Computed values

HSE06 run on Pd₆AlSn₂ (P6̄2m), (101̄0) face, 18.2 Å film finished: density of states N(E) averaged over approximately E_F ± 0.2 eV = 0.248 states/eV per atom
PBEsol run on Mo3Ge2Si4 (I4/mmm), (101) surface, 9.6 Å film finished: density of states N(E) averaged over approximately E_F ± 0.2 eV = 0.439 states/eV per atom
LDA run on TiMo₄ (R3̄m), (0001) face, 4.5 Å film finished: density of states N(E) averaged over approximately E_F ± 0.2 eV = 1.377 states/eV per atom
PBEsol run on Mg₄AgIn₅, film with its surfaces parallel to the (110) planes, about 9 Å thick (remark: doubtful) finished: density of states N(E) averaged over approximately E_F ± 0.2 eV = 0.507 states/eV per atom
r2SCAN run on Sc₂VC₂ (C2/c), (110) face, 9.1 Å film finished: density of states N(E) averaged over approximately E_F ± 0.2 eV = 0.688 states/eV per atom
vdW-DF-cx run on MgYZn (P6̄2m) finished: density of states N(E) averaged over approximately E_F ± 0.2 eV = 0.800 states/eV per atom
N12 run on Sc₃RhCo₂ (P4/mmm) (remark: doubtful) finished: density of states N(E) averaged over approximately E_F ± 0.2 eV = 0.549 states/eV per atom
r2SCAN run on TiMoC₂ (R3̄m), (101̄0) face, 5.3 Å film finished: density of states N(E) averaged over approximately E_F ± 0.2 eV = 0.490 states/eV per atom
PBEsol run on CdSn₃Te₄ (P4/mmm), (110) face, 12.4 Å film (remark: doubtful) finished: density of states N(E) averaged over approximately E_F ± 0.2 eV = 0.201 states/eV per atom
PBEsol run on Ti4Fe5Al (P4/mmm), (110) surface, 4.1 Å film (remark: doubtful) finished: density of states N(E) averaged over approximately E_F ± 0.2 eV = 1.309 states/eV per atom, spin polarization P close to the Fermi level = -48.77 %, highest spin magnetic moment among all atomic sites = 1.670 Bohr magnetons
r2SCAN run on Cu₇Zn₂Ga₂ (Imm2), (010) face, 5.4 Å film (remark: doubtful) finished: density of states N(E) averaged over approximately E_F ± 0.2 eV = 0.397 states/eV per atom
PBEsol run on BaPd₂Au (R3̄m) finished: density of states N(E) averaged over approximately E_F ± 0.2 eV = 0.384 states/eV per atom, mean magnitude of the group velocity on the Fermi surface = 7.430 10⁵ m/s, VRH shear modulus G = 24.27 GPa, Young's modulus (Voigt–Reuss–Hill average) = 64.24 GPa, elastic modulus C11 = 163.4 GPa, elastic modulus C12 = 56.47 GPa
BEEF-vdW run on MoRh₃Zn₂ (P4/mmm), (110) face, 8.0 Å film finished: density of states N(E) averaged over approximately E_F ± 0.2 eV = 0.654 states/eV per atom
LDA run on TiCoAl (I4mm), (100) face, 8.5 Å film finished: density of states N(E) averaged over approximately E_F ± 0.2 eV = 0.991 states/eV per atom
PBEsol run on MgV5Ru6 (Immm), (001) surface, 12.6 Å film finished: density of states N(E) averaged over approximately E_F ± 0.2 eV = 0.913 states/eV per atom
r²SCAN+SOC run on AgCuAu₂Sn₂ (Cmme), (110) face, 10.6 Å film finished: density of states N(E) averaged over approximately E_F ± 0.2 eV = 0.339 states/eV per atom
vdW-DF-cx run on ScPd6Ga2 (C2/m) finished: density of states N(E) averaged over approximately E_F ± 0.2 eV = 0.408 states/eV per atom
PBEsol run on La₄Sc (I4/mmm), (101) face, 7.2 Å film finished: density of states N(E) averaged over approximately E_F ± 0.2 eV = 1.585 states/eV per atom
PBEsol run on Ta₃IrRh₂ (P4/mmm), (101) face, 8.3 Å film finished: density of states N(E) averaged over approximately E_F ± 0.2 eV = 0.964 states/eV per atom
HISS run on YbAg₂Si₂ (I4/mmm) finished: density of states N(E) averaged over approximately E_F ± 0.2 eV = 0.230 states/eV per atom
PBEsol run on CoNiZnGe (F4̄3m), (110) face, 4.0 Å film finished: density of states N(E) averaged over approximately E_F ± 0.2 eV = 0.592 states/eV per atom, highest spin magnetic moment among all atomic sites = 0.000 Bohr magnetons
PBEsol run on Rh8Ni (I4/mmm), (001) surface, 7.5 Å film finished: density of states N(E) averaged over approximately E_F ± 0.2 eV = 1.903 states/eV per atom
vdW-DF3-opt1 run on Au₆CuAl₂ (Fmmm), (001) face, 18.6 Å film finished: density of states N(E) averaged over approximately E_F ± 0.2 eV = 0.294 states/eV per atom
PBEsol run on BaPdCuGa (R3m), (112̄0) face, 8.7 Å film finished: density of states N(E) averaged over approximately E_F ± 0.2 eV = 0.646 states/eV per atom